compound & symmetry & case & functional & remark & result & observed \\
\hline
Pb2HfSnO6 & Pmm2 & on the lattice of Pb2TiSnO6 & GGA-PBE & - & harmonic average of the effective mass of holes over crystal directions 0.527 m₀ & - \\
TiHfSr$_{2}$O$_{6}$ & Pmm2 & +4.5% [010]/[100] shear strain & GGA-PBEsol & doubtful & harmonic average of the effective mass of holes over crystal directions 1.276 m₀ & - \\
Mg3SSeTe & P3m1 & - & r2SCAN+rVV10 & - & harmonic average of the effective mass of holes over crystal directions 0.498 m₀ & - \\
BaSrTi2O6 & Amm2 & - & GGA-PBE & doubtful & harmonic average of the effective mass of holes over crystal directions 1.188 m₀ & - \\
antimonselite (Sb$_{2}$Se$_{3}$) & - & +3% (100) biaxial strain & PBE+D3(BJ) & - & harmonic average of the effective mass of holes over crystal directions 0.510 m₀; strain-induced change in total energy 11.01 meV per atom; ⟨σ$_{∥}$⟩ (tension positive) 2.125 GPa & - \\
SnZn$_{2}$O$_{4}$ & Pbam & +1% (001) biaxial strain & r²SCAN & doubtful & harmonic average of the effective mass of holes over crystal directions 2.298 m₀ & - \\
TiHfSrSnO$_{6}$ & Pmm2 & - & PW91 & - & harmonic average of the effective mass of holes over crystal directions 0.550 m₀ & - \\
GeBiInTe$_{4}$ & - & 2D sheet, +0.5% in-plane biaxial strain & GLLB-SC & doubtful & harmonic average of the effective mass of holes over crystal directions 0.381 m₀ & - \\
ScAl$_{2}$N$_{3}$ & P3m1 & +4.5% axial strain in the [1$\bar{1}$00] direction & r²SCAN & doubtful & harmonic average of the effective mass of holes over crystal directions 2.861 m₀ & - \\
V$_{2}$O$_{5}$ & C2/m & cell parameters taken from Nb$_{2}$O$_{5}$ & PBE+U & - & harmonic average of the effective mass of holes over crystal directions 2.130 m₀ & - \\
HfAl$_{2}$CaO$_{6}$ & Imm2 & external pressure of 8 GPa & GGA-PBE & - & harmonic average of the effective mass of holes over crystal directions 1.171 m₀ & - \\
Mg$_{3}$HgS$_{2}$Se$_{2}$ & Cmm2 & - & GGA-PBEsol & doubtful & harmonic average of the effective mass of holes over crystal directions 0.414 m₀ & - \\
HfSn2SiO8 & Pmmm & +1% biaxial strain in the (001) plane & r²SCAN & - & harmonic average of the effective mass of holes over crystal directions 2.046 m₀; strain-induced change in total energy 4.041 meV per atom; ⟨σ$_{∥}$⟩ (tension positive) 6.078 GPa & - \\
4H-SiC & P63mc & - & DFT-LDA & - & harmonic average of the effective mass of holes over crystal directions 0.660 m₀ & hole mass = 1 m_e (4H, density-of-states) \\
MgGeN$_{2}$ & P2$_{1}$/c & +2% (010) biaxial strain & GGA-PBE & doubtful & harmonic average of the effective mass of holes over crystal directions 0.940 m₀ & - \\
ordered MgS$_{0.875}$Se$_{0.125}$ & P3m1 & -0.5% axial strain in the [0001] direction & r²SCAN & - & harmonic average of the effective mass of holes over crystal directions 0.772 m₀ & - \\
BaCaTi$_{2}$O$_{6}$ & Amm2 & - & r²SCAN & - & harmonic average of the effective mass of holes over crystal directions 1.290 m₀ & - \\
Mg$_{2}$GeSiN$_{4}$ & P2$_{1}$ & - & revTPSS & - & harmonic average of the effective mass of holes over crystal directions 1.587 m₀ & - \\
Ti$_{2}$SnPb$_{3}$O$_{9}$ & Cmmm & - & PBE+U & doubtful & harmonic average of the effective mass of holes over crystal directions 0.496 m₀ & - \\
Mg4Zn3O7 & R-3m & +2.4% biaxial strain in the (0001) plane, other dimensions held & GGA-PBE & - & harmonic average of the effective mass of holes over crystal directions 1.345 m₀; strain-induced change in total energy 12.85 meV per atom; ⟨σ$_{∥}$⟩ (tension positive) 8.261 GPa & - \\
In$_{2}$ScYN$_{4}$ & Cm & +3% [001]/[010] shear strain & GLLB-SC & doubtful & harmonic average of the effective mass of holes over crystal directions 0.639 m₀ & - \\
ordered MoSe$_{1.75}$Te$_{0.25}$ & Cm & - & r2SCAN+D3(BJ) & - & harmonic average of the effective mass of holes over crystal directions 0.999 m₀ & - \\
CdPbSeTe & P3m1 & - & GGA-PBEsol & - & harmonic average of the effective mass of holes over crystal directions 0.538 m₀ & - \\
TiZr$_{2}$HfO$_{8}$ & P$\bar{4}$2m & +1.5% (001) biaxial strain, out-of-plane dimension fixed & GGA-PBEsol & doubtful & harmonic average of the effective mass of holes over crystal directions 2.323 m₀ & - \\